Computed values

| Compound | Space group | Method | Remark | Highest value of the Brillouin figure n⁷p²/(ρv) [10⁻⁹ m² s/kg] | Pressure coefficient of the mean refractive index [10⁻³ per GPa] |
|---|---|---|---|---|---|
| Cu(NH3)2(C2N3)2 | P2_1/c, No. 14 | PBEsol+U | relaxed again to an a axis 7% longer than its try's | 3086.7 | 95.97 |